Q: What does r2SCAN give for La4Si2Sb [I-42d]?
A: The σ_abs/V for a small spherical nanoparticle in water at λ = 400–700 nm is 14 μm²/μm³ and the σ_abs/V for a small spherical nanoparticle in water at λ = 700–1350 nm is 5.8 μm²/μm³.

Task: estimate the r2SCAN result for Cs2RbLaF6 [P21/c].
Answer: electron DOS effective mass 0.51 m0, conduction band effective density of states Nc at 300 K 9e+18 per cm³, energy of the next conduction band above the lowest one 0.60 eV, mh* 6.5 m0, m*_DOS,h 19 m0 and valence-band effective DOS at 300 K 2e+21 per cm³

Q: What does r2SCAN give for the 119Sn Mössbauer spectrum of MgIrSn4 [I4/mcm]?
A: The Sn isomer shift relative to CaSnO3 or SnO2 is 2.31 mm/s, the Sn quadrupole splitting is 0.46 mm/s, the Vzz at the Sn nucleus is -4.90 ×10²¹ V/m² and the quadrupole asymmetry parameter for tin is 0.94.

Q: What does r2SCAN+rVV10 give for Tl9SmTe6 [I4/m]?
A: The bulk modulus K is 31 GPa.

Q: What does r2SCAN give for NiIrSb [P4/nmm]?
A: The number of 3d electrons per nickel atom in filled states is 9.0, the centre of gravity of the occupied Ni 3d states with respect to the Fermi energy is -2.05 eV, the number of 5d electrons per iridium atom in filled states is 8.3, the centre of gravity of the occupied Ir 5d states with respect to the Fermi energy is -2.88 eV, the number of 5s electrons per antimony atom in filled states is 1.5 and the centre of gravity of the occupied Sb 5s states with respect to the Fermi energy is -11.30 eV.

Q: What does r2SCAN give for Nb2Cr [I4/mmm]?
A: The Nb 4d PDOS at EF (states/eV/Nb atom) is 0.69 and the Cr 3d PDOS at EF (states/eV/Cr atom) is 1.04.

Task: estimate the r2SCAN result for La6CoIrPt2 [R3].
Answer: number of 5d electrons per lanthanum atom in filled states 2.1, centre of gravity of the occupied La 5d states with respect to the Fermi energy -2.18 eV, number of 4f electrons per lanthanum atom in filled states 0.2, centre of gravity of the occupied La 4f states with respect to the Fermi energy -2.06 eV, number of 3d electrons per cobalt atom in filled states 8.0 and centre of gravity of the occupied Co 3d states with respect to the Fermi energy -1.46 eV

Task: estimate the r2SCAN+rVV10 result for BaZr4Se8 [R-3m].
Answer: width of the hyperbolic frequency range 0.81 eV and average imaginary part of the interband relative permittivity (800–2500 nm) 0.38

Task: estimate the r2SCAN result for Ti2NiPdCu2In2 [P-4m2].
Answer: σ_abs/V for a small spherical nanoparticle in water at λ = 400–700 nm 11 μm²/μm³ and σ_abs/V for a small spherical nanoparticle in water at λ = 700–1350 nm 6.1 μm²/μm³

Task: estimate the r2SCAN result for Y2Zr3Zn2 [R3m].
Answer: elastic stiffness constant C11 138 GPa, elastic stiffness constant C12 54.9 GPa, elastic stiffness constant C13 40.1 GPa, elastic stiffness constant C33 141 GPa, elastic stiffness constant C44 35.6 GPa and elastic stiffness constant C14 11.1 GPa

Q: What does r2SCAN+U give for K2CoCr4O14·2H2O [P-1]?
A: The number of 2p electrons per oxygen atom in filled states is 4.7, the oxygen 2p band centre (filled states only, valence band top at zero) is -2.97 eV, the number of 1s electrons per hydrogen atom in filled states is 0.3 and the hydrogen 1s band centre (filled states only, valence band top at zero) is -7.32 eV.

Task: estimate the r2SCAN result for AgZn3 [Cmcm].
Answer: ΔHf -0.03 eV/atom
In experiments on AgZn3 (P63/mmc), the formation enthalpy is -21.8 kJ/mol (298 K).